O on As's site with added H near the interface of Al2O3 on As-terminated In0.5Ga0.5As(001) (4.4 Å below the upper Al2O3/As-terminated In0.5Ga0.5As(001) interface (interface 1), in the In0.5Ga0.5As) was studied in hybrid DFT (HSE06) (remark: one site in one model; a metastable level; its depth differs with its charge; this method missed its lab check), where its E_t − E_v (+2/+1), In0.5Ga0.5As equals 0.29 eV.